Task: estimate the r2SCAN meta-GGA result for MgMnAl₄Te₈(110) (P4̄, No. 81) (remark: on the second side of (110), N next to Al, H to Te).
Answer: r2SCAN activation energy for NH₃ dissociation from the gas phase 0.25 eV, kinetic barrier to dissociation of surface-bound NH₃ with the r2SCAN meta-GGA 1.69 eV, r2SCAN transition-state energy for NH₃ dissociation 0.25 eV and final-state energy for NH₃ dissociation onto adjacent sites (r2SCAN) -0.43 eV

Task: estimate the r2SCAN meta-GGA result for Li₃Mg₂₂ZrGe₁₃(134̄1) (R3, No. 146) (remark: on the Mg12Zr side of (13−41), with the saddle 0.62 eV below the gas).
Answer: r2SCAN activation energy for NH₃ dissociation from the gas phase 0.00 eV

Task: estimate the r2SCAN meta-GGA result for HfTi₂TaC₃N(011̄8) (R3m, No. 160) (remark: on the second side of (01−18), with the saddle 0.20 eV below the gas).
Answer: r2SCAN activation energy for NH₃ dissociation from the gas phase 0.00 eV

Q: What does r2SCAN meta-GGA give for the (100) surface of Zr2CO (Fd-3m) (remark: on (100), with the saddle 0.20 eV below the gas)?
A: The r2SCAN activation energy for NH₃ dissociation from the gas phase is 0.00 eV.